Mg2HgZnS4 [P3m1] by DFT (LDA) (remark: doubtful: it includes the strain energy of another functional's geometry) → formation enthalpy -1.02 eV atom⁻¹
CdAlZr$_{4}$C$_{2}$ [#187] by DFT-PBEsol → formation enthalpy -0.65 eV atom⁻¹